{"compound": "ScAlRu2", "space_group": "Fm-3m, no. 225", "method": "r2SCAN meta-GGA", "longitudinal sound velocity vl (polycrystalline) [km/s]": 6.067, "speed of sound (shear waves, polycrystal) [km/s]": 3.156, "θD^el [K]": 428.3}
{"compound": "ScMnPt2", "space_group": "I4/mmm, no. 139", "method": "DFT (PBEsol)", "longitudinal sound velocity vl (polycrystalline) [km/s]": 4.554, "speed of sound (shear waves, polycrystal) [km/s]": 2.393, "θD^el [K]": 319.2}
{"compound": "Cd2Mg2STeSe2", "space_group": "Amm2, no. 38", "method": "DFT (PBEsol)", "longitudinal sound velocity vl (polycrystalline) [km/s]": 3.893, "speed of sound (shear waves, polycrystal) [km/s]": 1.831, "θD^el [K]": 202.7}
{"compound": "TaMnRu2", "space_group": "P4/mmm, no. 123", "method": "DFT (PBEsol)", "longitudinal sound velocity vl (polycrystalline) [km/s]": 5.694, "speed of sound (shear waves, polycrystal) [km/s]": 3.059, "θD^el [K]": 419.3}
{"compound": "ordered RuAl0.75Ga0.25", "space_group": "Im-3m, no. 229", "method": "DFT-LDA", "longitudinal sound velocity vl (polycrystalline) [km/s]": 6.630, "speed of sound (shear waves, polycrystal) [km/s]": 3.611, "θD^el [K]": 510.6}
{"compound": "WNbGe2Si2", "space_group": "Cm, no. 8", "method": "DFT (PBEsol)", "longitudinal sound velocity vl (polycrystalline) [km/s]": 6.564, "speed of sound (shear waves, polycrystal) [km/s]": 4.085, "θD^el [K]": 547.9}
{"compound": "Ti6Al2O", "space_group": "Fm-3m, no. 225", "method": "HSE06 hybrid DFT", "longitudinal sound velocity vl (polycrystalline) [km/s]": 7.475, "speed of sound (shear waves, polycrystal) [km/s]": 4.116, "θD^el [K]": 555.6}
{"compound": "Na2HgSnSe3S", "space_group": "P1, no. 1", "method": "DFT (PBEsol)", "longitudinal sound velocity vl (polycrystalline) [km/s]": 2.720, "speed of sound (shear waves, polycrystal) [km/s]": 1.180, "θD^el [K]": 128.6}
{"compound": "Zr6Al2GaN3", "space_group": "C2/m, no. 12", "method": "DFT (PBEsol)", "longitudinal sound velocity vl (polycrystalline) [km/s]": 6.492, "speed of sound (shear waves, polycrystal) [km/s]": 3.690, "θD^el [K]": 485.0}
{"compound": "Mo3Al2GaSb3", "space_group": "Fmm2, no. 42", "method": "DFT (PBEsol)", "longitudinal sound velocity vl (polycrystalline) [km/s]": 6.118, "speed of sound (shear waves, polycrystal) [km/s]": 3.787, "θD^el [K]": 484.8}
{"compound": "Sc3TaO", "space_group": "Pm-3m, no. 221", "method": "MACE-MPA-0 (machine-learned potential)", "longitudinal sound velocity vl (polycrystalline) [km/s]": 4.796, "speed of sound (shear waves, polycrystal) [km/s]": 2.505, "θD^el [K]": 322.9}
{"compound": "Ca2Pd3", "space_group": "Immm", "method": "DFT (PBEsol)", "longitudinal sound velocity vl (polycrystalline) [km/s]": 4.326, "speed of sound (shear waves, polycrystal) [km/s]": 2.137, "θD^el [K]": 261.1}
{"compound": "Ag2FePbS4", "space_group": "Fmm2, no. 42", "method": "r2SCAN meta-GGA", "longitudinal sound velocity vl (polycrystalline) [km/s]": 3.494, "speed of sound (shear waves, polycrystal) [km/s]": 1.382, "θD^el [K]": 162.2}
{"compound": "Cd2SnSe3S", "space_group": "Cm, no. 8", "method": "DFT (PBEsol)", "longitudinal sound velocity vl (polycrystalline) [km/s]": 2.876, "speed of sound (shear waves, polycrystal) [km/s]": 1.569, "θD^el [K]": 171.6}
{"compound": "AlGa3PAsSb2", "space_group": "Pm, no. 6", "method": "SevenNet-0 (machine-learned potential)", "longitudinal sound velocity vl (polycrystalline) [km/s]": 4.026, "speed of sound (shear waves, polycrystal) [km/s]": 2.026, "θD^el [K]": 228.9}
{"compound": "Hf3MoCN3", "space_group": "Pm-3m, no. 221", "method": "MACE-MPA-0 (machine-learned potential)", "longitudinal sound velocity vl (polycrystalline) [km/s]": 6.205, "speed of sound (shear waves, polycrystal) [km/s]": 3.398, "θD^el [K]": 499.6}
{"compound": "TiMnRhPb", "space_group": "F-43m, no. 216", "method": "HSE06 hybrid DFT", "longitudinal sound velocity vl (polycrystalline) [km/s]": 5.318, "speed of sound (shear waves, polycrystal) [km/s]": 2.959, "θD^el [K]": 395.4}
{"compound": "BaCoIrO6", "space_group": "P312", "method": "DFT-LDA", "longitudinal sound velocity vl (polycrystalline) [km/s]": 4.907, "speed of sound (shear waves, polycrystal) [km/s]": 2.419, "θD^el [K]": 340.3}
{"compound": "half-Heusler TiPtSn", "space_group": "F-43m", "method": "DFT (PBEsol)", "longitudinal sound velocity vl (polycrystalline) [km/s]": 4.760, "speed of sound (shear waves, polycrystal) [km/s]": 2.433, "θD^el [K]": 301.9}
{"compound": "In5GaAsPSb4", "space_group": "Cm", "method": "PET-MAD-S 1.6 (machine-learned potential)", "longitudinal sound velocity vl (polycrystalline) [km/s]": 3.809, "speed of sound (shear waves, polycrystal) [km/s]": 2.069, "θD^el [K]": 218.6}
{"compound": "Ta8AlGaGe2", "space_group": "P422", "method": "HSE06 hybrid DFT", "longitudinal sound velocity vl (polycrystalline) [km/s]": 5.213, "speed of sound (shear waves, polycrystal) [km/s]": 3.002, "θD^el [K]": 387.7}
{"compound": "Cs2SrZn2Se2S2", "space_group": "C2/m, no. 12", "method": "DFT (PBEsol)", "longitudinal sound velocity vl (polycrystalline) [km/s]": 3.284, "speed of sound (shear waves, polycrystal) [km/s]": 1.882, "θD^el [K]": 203.6}
{"compound": "Pt2CuAl", "space_group": "I4/mmm, no. 139", "method": "DFT (PBEsol)", "longitudinal sound velocity vl (polycrystalline) [km/s]": 4.757, "speed of sound (shear waves, polycrystal) [km/s]": 2.369, "θD^el [K]": 331.4}
{"compound": "InGaAlP3", "space_group": "C2221", "method": "DFT (PBEsol)", "longitudinal sound velocity vl (polycrystalline) [km/s]": 5.925, "speed of sound (shear waves, polycrystal) [km/s]": 3.317, "θD^el [K]": 393.4}
{"compound": "Mg6HfZr2In3", "space_group": "C2/m", "method": "DFT (PBEsol)", "longitudinal sound velocity vl (polycrystalline) [km/s]": 4.876, "speed of sound (shear waves, polycrystal) [km/s]": 2.880, "θD^el [K]": 345.2}
{"compound": "V5Ru", "space_group": "Cmmm, no. 65", "method": "DFT (PBEsol)", "longitudinal sound velocity vl (polycrystalline) [km/s]": 6.449, "speed of sound (shear waves, polycrystal) [km/s]": 2.970, "θD^el [K]": 424.8}
{"compound": "NaLiLaScTe4", "space_group": "P2/m, no. 10", "method": "DFT (PBEsol)", "longitudinal sound velocity vl (polycrystalline) [km/s]": 3.396, "speed of sound (shear waves, polycrystal) [km/s]": 1.942, "θD^el [K]": 209.1}
{"compound": "W3Fe", "space_group": "Fm-3m, no. 225", "method": "SevenNet-l3i5 (machine-learned potential)", "remark": "not the ground state", "longitudinal sound velocity vl (polycrystalline) [km/s]": 4.528, "speed of sound (shear waves, polycrystal) [km/s]": 1.957, "θD^el [K]": 265.3}
{"compound": "Zr2MoAu", "space_group": "Fm-3m, no. 225", "method": "EAM (force field)", "longitudinal sound velocity vl (polycrystalline) [km/s]": 4.378, "speed of sound (shear waves, polycrystal) [km/s]": 1.592, "θD^el [K]": 197.0}
{"compound": "Ti6Ga2BC", "space_group": "C2/m, no. 12", "method": "HSE06 hybrid DFT", "longitudinal sound velocity vl (polycrystalline) [km/s]": 7.635, "speed of sound (shear waves, polycrystal) [km/s]": 4.676, "θD^el [K]": 633.3}
{"compound": "Mg2ZnCd3Se6", "space_group": "P1, no. 1", "method": "DFT (PBEsol)", "longitudinal sound velocity vl (polycrystalline) [km/s]": 3.894, "speed of sound (shear waves, polycrystal) [km/s]": 1.828, "θD^el [K]": 205.7}
{"compound": "Ca6Sn2O", "space_group": "Fm-3m, no. 225", "method": "SG4", "longitudinal sound velocity vl (polycrystalline) [km/s]": 5.133, "speed of sound (shear waves, polycrystal) [km/s]": 3.261, "θD^el [K]": 360.5}